Mn1 Sb1 Zr1 (P4/nmm, #129); r²SCAN; maximum on-site magnetic moment: 3.61 μB; μ0M: 0.00 T; magnitude of the spin polarization at the Fermi level: 0.00 %; energy advantage of parallel spin alignment over the best alternative arrangement: -13 meV per magnetic atom
C3 Mo1 Ti3 (Cmcm, #63), lithium interstitial defect; r²SCAN; binding energy for single-Li insertion: -2.87 eV; voltage for inserting one lithium atom: -2.87 V; change in cell volume induced by one extra lithium atom: 7.7 Å³; total magnetic moment of the cell with one extra Li atom relative to the pristine cell: 0.00 μB
Ag1 Ga5 Te8 (P-42m, #111); evGW0 from r2SCAN; minimum direct band gap (evGW0): 1.26 eV
Hf1 Pd6 Ta1 (P63/mmc, #194); r²SCAN; calculated band-gap energy: 0.00 eV
D03 Fe3Ga (1 1 0); RPBE; DFT-RPBE adsorption energy E_ads of H: -0.61 eV; CH3 adsorption energy using the revised PBE functional of Hammer, Hansen and Nørskov: 0.66 eV; RPBE adsorption energy of H relative to that of CH3: -1.27 eV
C4 Ti5 V1 (1 0 0) (C2/m, #12); r²SCAN (remark: on (100), with the saddle 0.22 eV below the gas); activation barrier Ea for dissociative adsorption of H2O(g) calculated with the r2SCAN functional: 0.00 eV
Cl5 Tl3 Zn1 (1 0 0) (I4/mcm, #140); r²SCAN; γ_surf: 0.16 J m⁻²
Pt1 Se1 Y2 (10-17) (R-3m, #166); r2SCAN+rVV10; γ_surf: 1.12 J m⁻²